According to LDA, a neutral La-on-Ba antisite in Ba2LaRuO6 (P-1) (30-atom cell) (remark: not the ground state) has a cell spin magnetic moment of 8 Bohr magnetons and a highest spin moment of any atom of 1.562 Bohr magnetons.